DFT results

With r2SCAN+rVV10, we obtain for the reaction O-GaMe2* + iPrOH → O-GaMe(OiPr)* + CH4 (co-reactant's ligand exchange; following O-H* + GaMe3 → O-GaMe2* + CH4; the grafted Ga is bonded to one O and one OH of the surface) on (101) surface of α-cristobalite SiO2 with 4.9 Q³ silanols per nm² (calculated in a cell of 1.63 square nanometers) a highest occupied level of the slab (after the step, with any gaseous product gone, relative to vacuum) of -6.82 eV, a lowest unoccupied level of the slab (after the step, with any gaseous product gone, relative to vacuum) of -1.14 eV and a change in the cell's outward dipole (after the step, with any gaseous product gone, from the surface before the step) of 0.44 e Å.